{"formula": "AgCoSeS", "sg": "Cm", "xc": "r²SCAN+rVV10", "remark": "doubtful: the gap is so narrow that the bands may be inverted", "hole mass (harmonic mean over directions) [m_e]": 0.933}
{"formula": "In3Y2SbTe6", "sg": "Cm", "xc": "mTASK", "hole mass (harmonic mean over directions) [m_e]": 0.283}